Computed values

| crystal | case | theory | remark | result |
|---|---|---|---|---|
| gas-phase reaction Mo(CO)5(PF3) → Mo(CO)5 + PF3 | - | a collision-limit estimate on ωB97M-V//PBE0-D3(BJ) | not checked against measurements | log10(k∞,max/s⁻¹) at 200 °C 0.7; log10(k∞,max/s⁻¹) at 300 °C 3.7; log10(k∞,max/s⁻¹) at 400 °C 5.8 |
| gas-phase reaction ReBr3 → ReBr2 + Br | - | a collision-limit estimate on PBE0-D3(BJ) | not checked against measurements | log10(k∞,max/s⁻¹) at 200 °C -13.7; log10(k∞,max/s⁻¹) at 300 °C -8.6; log10(k∞,max/s⁻¹) at 400 °C -5.1 |
| the gas-phase reaction Ru(dmpd)2 → Ru(dmpd) + dmpd | dmpd: 2,4-dimethylpentadienyl | a collision-limit estimate on ωB97M(2)//PBE0-D3(BJ) | not checked against measurements; far from the other functionals | log10(k∞,max/s⁻¹) at 200 °C -34.9; log10(k∞,max/s⁻¹) at 300 °C -24.9; log10(k∞,max/s⁻¹) at 400 °C -17.9 |
| gas-phase reaction Mo(O)Me4 → Mo(O)Me3 + Me | - | a collision-limit estimate on r2SCAN-D4//PBE0-D3(BJ) | not checked against measurements | log10(k∞,max/s⁻¹) at 200 °C 5.1; log10(k∞,max/s⁻¹) at 300 °C 7.5; log10(k∞,max/s⁻¹) at 400 °C 9.3 |
| the gas-phase reaction PbEt → Pb + Et | - | a collision-limit estimate on CCSD(T)//PBE0-D3(BJ) | not checked against measurements; spin-orbit coupling is treated only roughly | log10(k∞,max/s⁻¹) at 200 °C 2.2; log10(k∞,max/s⁻¹) at 300 °C 4.6; log10(k∞,max/s⁻¹) at 400 °C 6.2 |
| gas-phase reaction BF2(OH) → BF2 + OH | - | a collision-limit estimate on PBE0-D3(BJ) | not checked against measurements | log10(k∞,max/s⁻¹) at 200 °C -49.3; log10(k∞,max/s⁻¹) at 300 °C -37.5; log10(k∞,max/s⁻¹) at 400 °C -29.2 |
| gas-phase reaction TeMe(SH) → TeMe + SH | - | a collision-limit estimate on CCSD(T)//PBE0-D3(BJ) | not checked against measurements; spin-orbit coupling is treated only roughly | log10(k∞,max/s⁻¹) at 200 °C -7.0; log10(k∞,max/s⁻¹) at 300 °C -2.8; log10(k∞,max/s⁻¹) at 400 °C 0.0 |
| gas-phase reaction SeCl(NEt2) → SeCl + NEt2 | - | a collision-limit estimate on ωB97M-V//PBE0-D3(BJ) | not checked against measurements | log10(k∞,max/s⁻¹) at 200 °C -5.7; log10(k∞,max/s⁻¹) at 300 °C -1.4; log10(k∞,max/s⁻¹) at 400 °C 1.6 |
| the gas-phase reaction Ir(MeCp)(cod) → Ir(MeCp) + cod | cod: 1,5-cyclooctadiene | a collision-limit estimate on ωB97M-V//PBE0-D3(BJ) | not checked against measurements | log10(k∞,max/s⁻¹) at 200 °C -32.4; log10(k∞,max/s⁻¹) at 300 °C -23.0; log10(k∞,max/s⁻¹) at 400 °C -16.4 |
| gas-phase reaction ReCp(CO)2(PF3) → ReCp(CO)2 + PF3 | - | a collision-limit estimate on ωB97M(2)//PBE0-D3(BJ) | not checked against measurements | log10(k∞,max/s⁻¹) at 200 °C -13.5; log10(k∞,max/s⁻¹) at 300 °C -7.8; log10(k∞,max/s⁻¹) at 400 °C -3.9 |
| gas-phase reaction AsCl2(SMe) → AsCl2 + SMe | - | a collision-limit estimate on ωB97M(2)//PBE0-D3(BJ) | not checked against measurements | log10(k∞,max/s⁻¹) at 200 °C -8.3; log10(k∞,max/s⁻¹) at 300 °C -3.6; log10(k∞,max/s⁻¹) at 400 °C -0.3 |
| the gas-phase reaction Zr(iPr)Cl3 → ZrCl3 + iPr | - | a collision-limit estimate on ωB97M-V//PBE0-D3(BJ) | not checked against measurements | log10(k∞,max/s⁻¹) at 200 °C -9.5; log10(k∞,max/s⁻¹) at 300 °C -4.5; log10(k∞,max/s⁻¹) at 400 °C -1.1 |
| gas-phase reaction [IrCl(PF3)2]2 → 2 IrCl(PF3)2 | - | a collision-limit estimate on r2SCAN-D4//PBE0-D3(BJ) | not checked against measurements | log10(k∞,max/s⁻¹) at 200 °C -1.0; log10(k∞,max/s⁻¹) at 300 °C 2.6; log10(k∞,max/s⁻¹) at 400 °C 5.1 |
| gas-phase reaction AlH2(NMe2) → AlH2 + NMe2 | - | a collision-limit estimate on PBE0-D3(BJ) | not checked against measurements | log10(k∞,max/s⁻¹) at 200 °C -22.5; log10(k∞,max/s⁻¹) at 300 °C -15.3; log10(k∞,max/s⁻¹) at 400 °C -10.2 |
| gas-phase reaction Al(NEtMe)3 → Al(NEtMe)2 + NEtMe | - | a collision-limit estimate on r2SCAN-D4//PBE0-D3(BJ) | not checked against measurements | log10(k∞,max/s⁻¹) at 200 °C -18.1; log10(k∞,max/s⁻¹) at 300 °C -11.4; log10(k∞,max/s⁻¹) at 400 °C -6.7 |
| gas-phase reaction BCl3(NH2Me) → BCl3 + MeNH2 | - | a collision-limit estimate on r2SCAN-D4//PBE0-D3(BJ) | not checked against measurements | log10(k∞,max/s⁻¹) at 200 °C 5.0; log10(k∞,max/s⁻¹) at 300 °C 7.3; log10(k∞,max/s⁻¹) at 400 °C 8.9 |
| the gas-phase reaction YCp3(PMe3) → YCp3 + PMe3 | - | a collision-limit estimate on ωB97M-V//PBE0-D3(BJ) | not checked against measurements | log10(k∞,max/s⁻¹) at 200 °C 9.0; log10(k∞,max/s⁻¹) at 300 °C 10.7; log10(k∞,max/s⁻¹) at 400 °C 11.8 |
| gas-phase reaction TiCl4 → TiCl3 + Cl | - | a collision-limit estimate on CCSD(T)//PBE0-D3(BJ) | not checked against measurements | log10(k∞,max/s⁻¹) at 200 °C -23.8; log10(k∞,max/s⁻¹) at 300 °C -16.6; log10(k∞,max/s⁻¹) at 400 °C -11.6 |
| gas-phase reaction WCl4(NMe2)2 → WCl4(NMe2) + NMe2 | - | a collision-limit estimate on ωB97M-V//PBE0-D3(BJ) | not checked against measurements; unsure, as CCSD(T) disagrees | log10(k∞,max/s⁻¹) at 200 °C 0.3; log10(k∞,max/s⁻¹) at 300 °C 3.8; log10(k∞,max/s⁻¹) at 400 °C 6.2 |
| gas-phase reaction GeCl3(acac) → GeCl3 + acac | acac: acetylacetonato | a collision-limit estimate on CCSD(T)//PBE0-D3(BJ) | not checked against measurements | log10(k∞,max/s⁻¹) at 200 °C -11.7; log10(k∞,max/s⁻¹) at 300 °C -6.1; log10(k∞,max/s⁻¹) at 400 °C -2.1 |
| gas-phase reaction MoHF5 → MoF5 + H | - | a collision-limit estimate on PBE0-D3(BJ) | not checked against measurements | log10(k∞,max/s⁻¹) at 200 °C 4.6; log10(k∞,max/s⁻¹) at 300 °C 6.8; log10(k∞,max/s⁻¹) at 400 °C 8.3 |
| the gas-phase reaction WOF4(OH2) → WOF4 + H2O | - | a collision-limit estimate on ωB97M-V//PBE0-D3(BJ) | not checked against measurements | log10(k∞,max/s⁻¹) at 200 °C 8.5; log10(k∞,max/s⁻¹) at 300 °C 9.9; log10(k∞,max/s⁻¹) at 400 °C 10.8 |
| the gas-phase reaction YI → Y + I | - | a collision-limit estimate on ωB97M-V//PBE0-D3(BJ) | not checked against measurements | log10(k∞,max/s⁻¹) at 200 °C -23.0; log10(k∞,max/s⁻¹) at 300 °C -16.4; log10(k∞,max/s⁻¹) at 400 °C -11.8 |
| gas-phase reaction MoCl(OH)4 → MoCl(OH)3 + OH | - | a collision-limit estimate on ωB97M(2)//PBE0-D3(BJ) | not checked against measurements | log10(k∞,max/s⁻¹) at 200 °C -17.1; log10(k∞,max/s⁻¹) at 300 °C -11.0; log10(k∞,max/s⁻¹) at 400 °C -6.7 |
| gas-phase reaction WBr6 → WBr5 + Br | - | a collision-limit estimate on ωB97M-V//PBE0-D3(BJ) | not checked against measurements; unsure, as CCSD(T) disagrees; spin-orbit coupling is treated only roughly | log10(k∞,max/s⁻¹) at 200 °C 7.9; log10(k∞,max/s⁻¹) at 300 °C 9.6; log10(k∞,max/s⁻¹) at 400 °C 10.8 |
| gas-phase reaction ZnH(NEt2) → ZnH + NEt2 | - | a collision-limit estimate on CCSD(T)//PBE0-D3(BJ) | not checked against measurements | log10(k∞,max/s⁻¹) at 200 °C -17.6; log10(k∞,max/s⁻¹) at 300 °C -11.4; log10(k∞,max/s⁻¹) at 400 °C -7.0 |
| the gas-phase reaction [Mg(CF3)2]2 → 2 Mg(CF3)2 | - | a collision-limit estimate on PBE0-D3(BJ) | not checked against measurements; a species has a lower, rearranged form | log10(k∞,max/s⁻¹) at 200 °C 0.0; log10(k∞,max/s⁻¹) at 300 °C 3.3; log10(k∞,max/s⁻¹) at 400 °C 5.6 |
| gas-phase reaction Co(C2H4)(CO)2(NO) → Co(C2H4)(CO)(NO) + CO | - | a collision-limit estimate on ωB97M-V//PBE0-D3(BJ) | not checked against measurements; the functionals disagree widely; spin-contaminated | log10(k∞,max/s⁻¹) at 200 °C 9.4; log10(k∞,max/s⁻¹) at 300 °C 10.9; log10(k∞,max/s⁻¹) at 400 °C 12.0 |
| gas-phase reaction Pt(CO)3(PF3) → Pt(CO)2(PF3) + CO | - | a collision-limit estimate on CCSD(T)//PBE0-D3(BJ) | not checked against measurements; at the collision or kT/h limit | log10(k∞,max/s⁻¹) at 300 °C 13.1; log10(k∞,max/s⁻¹) at 400 °C 13.1 |
| gas-phase reaction InCl2(NHMe) → InCl2 + NHMe | - | a collision-limit estimate on ωB97M(2)//PBE0-D3(BJ) | not checked against measurements | log10(k∞,max/s⁻¹) at 200 °C -10.2; log10(k∞,max/s⁻¹) at 300 °C -5.2; log10(k∞,max/s⁻¹) at 400 °C -1.6 |
| gas-phase reaction Ti(NMe2)3(O2CH) → Ti(NMe2)3 + O2CH | - | a collision-limit estimate on PBE0-D3(BJ) | not checked against measurements | log10(k∞,max/s⁻¹) at 200 °C -31.1; log10(k∞,max/s⁻¹) at 300 °C -22.3; log10(k∞,max/s⁻¹) at 400 °C -16.1 |
| gas-phase reaction BF3(NMe3) → BF3 + NMe3 | - | a collision-limit estimate on r2SCAN-D4//PBE0-D3(BJ) | not checked against measurements | log10(k∞,max/s⁻¹) at 200 °C 5.6; log10(k∞,max/s⁻¹) at 300 °C 7.9; log10(k∞,max/s⁻¹) at 400 °C 9.5 |